We ran TASK on VP₂S₆ [R3] and found that its magnetization M is 0.1 μ_B/atom.

We ran HISS on the (110) facet of Nb₃Au [P4/mmm] (9.5 Å film) and found that its electron work function is 4.4 eV.

We ran HSE on the (010) facet of Cs₂Al₂P₂S [C2/m] (4.0 Å film) and found that its ionization potential (IP) is 3.7 eV.

We ran GGA-PBEsol on the (010) surface of K2BF6 [Cm] (5.2 Å film) and found that its surface formation energy is 0.1 J/m^2.

When v_Sr⁰ (15-fold site) in Sr₃Ga₃Al₂ [P2₁/m] (32-atom cell, from the pure elements) is calculated with DFT-LDA (remark: doubtful: it includes the strain energy of another functional's geometry), the E_f is 2.7 eV.

When Zn4SSeTe2 [I-42m] is calculated with DFT-LDA, the average electron effective mass is 0.10 m_0.

We ran BEEF-vdW on the (010) facet of PbSn₅Se₆ [C2/m] (12.7 Å film) and found that its electron affinity is 4.1 eV.

When the (100) facet of Cd₂Hg₂ZnTe₅ [I4̄m2] (9.1 Å film) is calculated with HSE, the ionization potential (IP) is 5.5 eV.

We ran SCAN+rVV10 on Cd_In (site 1 of 3) in IrIn₆ [P4/mmm] (1 in 24) (remark: doubtful: it includes the strain energy of another functional's geometry) and found that its substitutional energy is 0.0 eV.

When the (101) facet of Pt₂Ni₃Al₅ [P4/mmm] (11.6 Å film) is calculated with r²SCAN, the surface formation energy is 2.2 J/m^2.

We ran r²SCAN on the (010) surface of Na5InO4 [Pmmn] (11.4 Å film) and found that its electron affinity is 1.9 eV.

When the (010) facet of MnAlSi [Pnma] (4.5 Å film) is calculated with GGA-PBEsol (remark: doubtful), the maximum local spin moment is 2.702 μ_B.

When Hf₃TiS₈ [R3̄m] is calculated with PET-OMat-S+D3(BJ) (machine-learned potential) (remark: without LO-TO splitting), the highest phonon wavenumber at q = 0 (without LO–TO splitting) is 340 cm^-1.

We ran HSE12s on Sr₂P₂O₇ (distrontium diphosphate) [C2/m] and found that its average electron effective mass is 0.51 m_0.

When a (101̄0)-cut slab of Y₂RhGa₃ (about 14 Å thick (on the ordered crystal's own axes), with Pb for the outermost Ga) is calculated with HSE, the DOS within ~0.2 eV of E_F is 0.308 states/eV per atom.

We ran PET-OMat-S (machine-learned potential) on Nb₄MnFe₅Al₂ [Amm2] and found that its speed of sound (shear waves, polycrystal) is 3.377 km s⁻¹ and its Debye temperature derived from elastic moduli is 468.1 K.